Computed values

HSE06 predicts that the Y$_{\mathrm{Al}}$-Zr$_{\mathrm{Al}}$ complex in wurtzite aluminum nitride (charge -1, spin 1, about Cs symmetry, nucleus: Al with 4 N at 1.83 to 1.90 Å, 3.2 Å from the atom with the most spin, mean of 2 alike) (remark: sensitive to the k-mesh; the isotropic part lacks core polarization) has a ²⁷Al isotropic hyperfine coupling constant of 13.3 MHz and a ²⁷Al dipolar hyperfine coupling b (A$_∥$ = a$_{iso}$ + 2b) of 0.85 MHz.
HSE06 predicts that vanadium incorporated on the aluminum sublattice in alpha-aluminum oxide (charge 0, spin 1, about C3 symmetry, nucleus: Al with 6 O at 1.84 to 1.98 Å, 3.24 Å from the atom with the most spin, mean of 3 alike) (remark: the isotropic part lacks core polarization) has a ²⁷Al isotropic hyperfine coupling constant of 5.02 MHz and a ²⁷Al dipolar hyperfine coupling b (A$_∥$ = a$_{iso}$ + 2b) of 0.75 MHz.